ZrF4·3H2O (P21/c) / r2SCAN+SOC / SOC-induced valence-band spin splitting: 0.00 meV / spin-splitting parameter α of the valence band: 0.00 eV Å / conduction band spin-splitting energy: 0.00 meV / conduction-band spin-splitting coefficient α: 0.00 eV Å
La₈As₃NTe₄ (R3̄m) / r2SCAN+rVV10 / ε2 at 3 eV excluding the intraband (Drude) term: 6.3 / ε2 at 5 eV excluding the intraband (Drude) term: 8.9
Ni₈PtP₂ (Cm) / r2SCAN meta-GGA / P-site Vzz: 3.03 ×10²¹ V/m² / quadrupole asymmetry parameter for phosphorus: 0.51
BaCdSb (C2/m) / r2SCAN+rVV10 / E above hull: 28 meV/atom / cohesive energy: 2.99 eV per atom / ρ_calc: 5.82 g/cm3 / spin-orbit-corrected formation energy per atom: -0.877 eV per atom
ScAs (P6₃/mmc) / r2SCAN meta-GGA / avg. Bader charge (Sc): 1.67 e / avg. Bader charge (As): -1.67 e
Rb₂TlSb₂ (C2/m) / r2SCAN+rVV10 / Tl-6s N(EF) per eV per Tl atom: 0.24 / Tl-6p N(EF) per eV per Tl atom: 0.28 / Sb-5s N(EF) per eV per Sb atom: 0.029 / Sb-5p N(EF) per eV per Sb atom: 0.78
La₂ZnRuO₆ (R3̄) / r2SCAN+SOC / MAE per unit volume: -5.15 MJ/m³ / E_MAE: -4.0 meV per magnetic atom / spin-only magnetisation: 0.19 T
MgPd6Zn5 (Cmmm) / r2SCAN meta-GGA / ΔEf: -0.62 eV per atom
Nb₄VW₅ (P4/mmm) / r2SCAN meta-GGA / volume per atom: 16.4 Å3/atom
CsKAu2Se2 (Amm2) / r2SCAN+rVV10 / hole effective mass along [100]: 0.59 m₀ / mh* (∥ b): 0.91 m₀ / hole effective mass along the c axis: 2.6 m₀
bixbyite Ga₂O₃ / r2SCAN meta-GGA / Bader volume averaged over Ga sites: 7.3 Å^3 / Bader volume averaged over O sites: 11.7 Å^3
Ni₂CoV₃(PO₄)₆ (P1) / r2SCAN+U / magnetization M: 0.11 μB per atom
Mg₃Fe₄V₆O₂₄ (P1̄) / r2SCAN+U / Bader volume averaged over Mg sites: 5.2 Å^3 / Bader volume averaged over Fe sites: 7.7 Å^3 / Bader volume averaged over V sites: 7.4 Å^3 / Bader volume averaged over O sites: 15.2 Å^3
LuNiSi₂ (Cmcm) / r2SCAN meta-GGA / Lu-site Vzz: 10.5 ×10²¹ V/m² / quadrupole asymmetry parameter for lutetium: 0.17 / absolute value of the nuclear quadrupole coupling constant of lutetium: 888 MHz / highest Lu NQR frequency: 190 MHz / Ni-site Vzz: 0.29 ×10²¹ V/m² / quadrupole asymmetry parameter for nickel: 0.47
Ca₄AuInPb₂ (R3̄m) / r2SCAN meta-GGA / width of the hyperbolic frequency range: 0.00 eV / average interband ε₂ between 800 and 2500 nm: 60
Co7Sb2O12 (C2) / r2SCAN+U / electron effective mass along the b axis: 0.38 m₀ / effective mass of electrons at an angle of 20° to [101̄]: 0.39 m₀ / effective mass of electrons in the [101] direction: 0.41 m₀